First-principles data

Ba2TiPoO6 (space group R3); r2SCAN+rVV10; density 7.09 g/cm³; energy above competing phases 16 meV/atom; cohesive energy 5.63 eV/atom
RbPF6 (space group P63mc); r²SCAN; density 2.57 g/cm³; energy above competing phases 25 meV/atom; cohesive energy 4.18 eV/atom
ordered CaGeI0.5Cl2.5 (space group P3m1); r²SCAN; density 2.88 g/cm³; energy above competing phases 37 meV/atom; cohesive energy 3.76 eV/atom; states at Fermi level 0.01 per eV per atom
Al2Co2FeTi (space group P3m1); r²SCAN; density 6.50 g/cm³; cohesive energy 4.80 eV/atom
MgNaK3TeO6 (space group C2); r²SCAN; density 3.95 g/cm³; cohesive energy 3.89 eV/atom
NiO2 (space group Pnnm); GGA-PBE; density 5.64 g/cm³; energy above competing phases 118 meV/atom; cohesive energy 4.25 eV/atom; states at Fermi level 0.60 per eV per atom
norbergite-type Fe3BO6; r²SCAN; density 4.79 g/cm³; energy above competing phases -1 meV/atom; cohesive energy 5.63 eV/atom
Na2LiBr3 (space group Cmc21); GGA-PBE; density 2.98 g/cm³; energy above competing phases 23 meV/atom; cohesive energy 2.88 eV/atom
YCoC2H (space group Amm2); GGA-PBE; density 5.80 g/cm³; energy above competing phases 30 meV/atom; cohesive energy 5.77 eV/atom; states at Fermi level 0.18 per eV per atom
VTa3C4 (space group I4/mmm); r²SCAN; density 12.40 g/cm³; energy above competing phases 27 meV/atom; cohesive energy 8.02 eV/atom; states at Fermi level 0.38 per eV per atom
Zn2NiCoLa2 (space group Pmc21); GGA-PBE; density 7.40 g/cm³; energy above competing phases 22 meV/atom; cohesive energy 3.69 eV/atom; states at Fermi level 0.80 per eV per atom
SrSbI (space group P4/nmm); r²SCAN; density 5.39 g/cm³; cohesive energy 3.27 eV/atom; states at Fermi level 0.19 per eV per atom